crystal & system & functional & remark & result \\
\hline
interstitial In in amorphous W₃₉Si₂₃N₃₈ & relaxed from the largest voids, mean over sites & PBEsol on r2SCAN geometries & the same calculation in r2SCAN missed its lab check; a learned potential made the glass; other atoms move most in some hops; single hops understate the barrier to diffusion & lowest barrier for a single hop 2.55 eV; saddle-point solution energy of the lowest-barrier hop vs. bulk In 3.05 eV \\
baddeleyite-type HfO₂ & pair made of a niobium-for-hafnium substitution and a calcium-for-hafnium substitution (Nb_Hf–Ca_Hf), charge 0, spin 1/2, about C1 symmetry, nucleus: Hf with 7 O at 2.04 to 2.22 Å, 2.21 Å from the atom with the most spin & PBEsol on HSE06 geometries & this charge is never the stable one & net spin within the atom's Voronoi cell -0.009 electrons \\
H at an O vacancy site in amorphous In W oxide with In and W in the atomic ratio 5:1 & Fermi level at the conduction band minimum, against ½O2 and ½H2 & HISS & a learned potential made the glass; not checked against measurements; single trapped electrons weren't searched, and may be lower in hybrids & site-to-site standard deviation of the formation energy in charge state +1 0.43 eV \\
Si(001)/SiO₂/HfO₂ structure with lanthanum incorporated in the gate dielectric & added O atom (bonded to 1 H at 0.96 Å and 1 Si at 1.63 Å with an angle of 123°; 0.9 Å into the amorphous SiO2 from the Si/SiO2 interface at the channel's lower face) at a Si dangling bond (backed by two Si and one O) with added OH (charge 0; 0.7 Å into the amorphous SiO2 from the Si/SiO2 interface at the channel's lower face) in a stack & HSE06 ΔSCF & atoms' shifts narrowly missed their lab check; one small model of the interface & EB(O 1s) − mean EB(O 1s, interior of defect-free a-SiO₂ on the upper channel face) -0.53 eV \\